Computed values

## clean TiN(100) surface, surface Ti atom (bonded to 5 N, and to C of the adsorbate; level with the adsorbate-free surface's top heavy atom) beside intact adsorbed CF3, surface coverage 0.86 nm⁻²
PBEsol ΔSCF on r2SCAN+rVV10 geometries results
remark: its lab check passed, but had no case like this; its calibration, in a metal, may not carry over
core-level Ti 2p3/2 binding energy (from the Fermi level, calibrated to one measured line): 454.86 eV

## clean C54-TiSi2(001), surface Ti atom (bonded to 8 Si, and to S of the adsorbate; 0.1 Å below the adsorbate-free surface's top heavy atom) beside adsorbed atomic S, surface coverage 0.64 nm⁻²
PBEsol ΔSCF on r2SCAN+rVV10 geometries results
remark: its lab check passed, but had no case like this; the thin slab distorts; the surface is metastable, as it has a lower form; its calibration, in a metal, may not carry over
core-level Ti 2p3/2 binding energy (from the Fermi level, calibrated to one measured line): 453.76 eV